Computed values

MACE-MPA-0 (machine-learned potential) gives tetragonal BaHf2O6Pb in P4/mmm a lowest Γ-point phonon frequency excluding acoustic modes (imaginary reported as negative) of -78.51 cm⁻¹.

DFT-PBEsol predicts that hcp rhenium in P6_3/mmc (under uniaxial strain of +1.6% in the [1-100] direction) has a lowest Γ-point phonon frequency excluding acoustic modes (imaginary reported as negative) of 86.64 cm⁻¹.

MACE-MPA-0 (machine-learned potential) gives monoclinic O6Sn5Zn in Cm a lowest Γ-point phonon frequency excluding acoustic modes (imaginary reported as negative) of 38.78 cm⁻¹.

MACE-MPA-0 (machine-learned potential) predicts that RuMnCoSi in F-43m has a lowest Γ-point phonon frequency excluding acoustic modes (imaginary reported as negative) of 214.6 cm⁻¹.

DFT-r2SCAN gives an isolated sheet of magnesium iodide a lowest Γ-point phonon frequency excluding acoustic modes (imaginary reported as negative) of 39.48 cm⁻¹.

PET-OMAD-S (machine-learned potential) gives cubic Hg3Na in Pm-3m a lowest Γ-point phonon frequency excluding acoustic modes (imaginary reported as negative) of 45.07 cm⁻¹.

DFT-PBEsol gives monoclinic GeSi in Cm (external pressure of 0.5 GPa) a lowest Γ-point phonon frequency excluding acoustic modes (imaginary reported as negative) of 85.26 cm⁻¹.

DFT-PBE predicts that hexagonal MoRu6W in P-6m2 has a lowest Γ-point phonon frequency excluding acoustic modes (imaginary reported as negative) of 105.3 cm⁻¹.

DFT-PBEsol gives cubic Cl3PSr3 in Pm-3m (using the Ca3PCl3 cell parameters) a lowest Γ-point phonon frequency excluding acoustic modes (imaginary reported as negative) of -27.42 cm⁻¹ and an optical anisotropy Δn (ne − no) of 0.000.

DFT-PBEsol gives wurtzite zinc telluride a lowest Γ-point phonon frequency excluding acoustic modes (imaginary reported as negative) of 39.02 cm⁻¹.

DFT-PBEsol gives In2GaAlO4 in P-3m1 a lowest Γ-point phonon frequency excluding acoustic modes (imaginary reported as negative) of 43.68 cm⁻¹.

PET-OMAD-S (machine-learned potential) predicts that rhombohedral Ge2Nb3Ta3 in R32 has a lowest Γ-point phonon frequency excluding acoustic modes (imaginary reported as negative) of 83.79 cm⁻¹.